CdMg3S4 [P3m1]
functional: HSE06@PBE
calculated energy band gap: 3.2 eV

MgPbS2 [R3m]
functional: WC
remark: doubtful: the cell is unstable against strain in DFT
C11: 44.13 GPa
C12: 39.26 GPa
C13: 31.58 GPa
C33: 73.56 GPa
C44: -24.93 GPa